a-SiO2 (4.1 OH/nm²), C atom (in a molecule with no bond to the surface; bonded to 3 H and N; one of 10 alike) of intact adsorbed Ta(NMe2)5, adsorbed at a surface density of 0.69 × 10¹⁴ per cm² / r2SCAN ΔSCF on r2SCAN+rVV10 geometries (remark: its lab check passed, but had no case like this; one small patch, and a learned potential made the glass; the surface is metastable, as it has a lower form; at best metastable, as a reacted form is lower) / core-level C 1s binding energy (from the vacuum level of the adsorbate-free surface, calibrated to one measured line): 290.55 eV
clean ruthenium (0001) surface, reaction [C6H15O3Si]* + Hf(MeCp)2Me(OMe) → Me* + [C6H15O3Si]Hf(MeCp)2(OMe)* (Hf(MeCp)2Me(OMe) = methoxo(methyl)bis(methylcyclopentadienyl)hafnium) at a full inhibitor layer of trimethoxy(propyl)silane (bound by Si(nPr)(OMe)3 → SiC6H15O3* + ½ H2; 1.9 per nm²), lateral cell area: 1.57 nm² / r2SCAN+rVV10 / reacting Hf-O distance at the transition state: 3.18 Å / reacting Hf-C distance at the transition state: 3.24 Å / reacting C-Ru distance at the transition state: 2.28 Å